First-principles data

According to r²SCAN, Na3AgBr3I (Cm, no. 8) has a lowest zone-centre optic mode frequency (negative when imaginary) of 30.47 cm⁻¹, a direction-averaged optical dielectric constant of 2.650 and a mean long-wavelength refractive index of 1.628.
According to PET-MAD-S 1.6 (machine-learned potential), KNaSrSn (F-43m) has a lowest zone-centre optic mode frequency (negative when imaginary) of 90.56 cm⁻¹, an average lattice thermal conductivity at 300 K of 0.872 W/m·K and a mean phonon thermal conductivity κ_ph at 300 K, excluding phonon-isotope scattering of 0.874 W/m·K.
According to r²SCAN+D3(BJ), Ca2CdIBr5 (Cm, no. 8) (+2.4% axial strain along [010] at fixed cross-section) has a lowest zone-centre optic mode frequency (negative when imaginary) of 31.63 cm⁻¹.
At the r²SCAN level, chalcopyrite magnesium germanium phosphide (uniaxial strain ∥ [001]: +1.6%) shows a lowest zone-centre optic mode frequency (negative when imaginary) of 114.4 cm⁻¹, a direction-averaged optical dielectric constant of 8.414 and a mean long-wavelength refractive index of 2.901.